amorphous InGaZnO4 cooled from the melt at 3 K/ps, Ga atom (with a share of the trapped electrons; neighbours O at 1.85, 1.88 and 1.96 Å; nearest metal In at 2.64 Å; 2.63 Å from the defect) at interstitial H (charge -1; as a hydroxyl; nearest metals Ga at 2.4 Å, Zn at 2.6 Å, Ga at 2.6 Å, In at 2.7 Å and In at 2.9 Å) by HSE06 on r2SCAN geometries (remark: such values missed their lab check; a learned potential made the glass; metals trap two of the electrons, and in HSE06 such forms are almost never as stable as charge +1; includes a lasting rearrangement of the glass) => quadrupole coupling C_Q of ⁷¹Ga 23.5 MHz, field-gradient asymmetry η 0.69
(101) face of alpha-cristobalite SiO2 carrying 4.9 hydroxyls per square nanometre as single silanols, N atom (in C9H27N3Sn; bonded to H, 2 C and Sn) of reacted Sn(iPr)(NMe2)3 (turned into C9H27N3Sn (with H2 from the slab, on O)), adsorbate coverage of 0.61 per nm² by r2SCAN+rVV10 (remark: other products may be lower) => bond length N-H 1.02 Å, shortest bond length N-C 1.47 Å, longest bond length N-C 1.48 Å, bond length N-Sn 2.30 Å, height above the adsorbate-free surface's top heavy atom 1.6 Å
cubic Mo (Im-3m), F_i at the ⟨100⟩ edge dislocation, b = ⟨100⟩, line direction ⟨011⟩, slip plane (011), defect spacing of 8.9 Å along the line by DFT-PBEsol => distance from F to its nearest atom (in the bulk) 2.02 Å, Löwdin charge of F (in the bulk) -0.32 e
bare Ru(0001) slab, surface Ru atom (bonded to 9 Ru, and to Mo of the adsorbate; level with the adsorbate-free surface's top heavy atom) beside the adsorbed product of the step MoCl5 → MoCl4* + Cl*, adsorbate coverage of 0.99 per nm² by r2SCAN on r2SCAN+rVV10 geometries (remark: the product may have lower forms) => Bader charge of Ru (ground state) -0.14 e, Bader charge of Ru (with the core hole, counting its charge) -0.45 e, local spin moment of Ru (ground state) -0.19 μB, local spin moment of Ru (with the core hole) -0.04 μB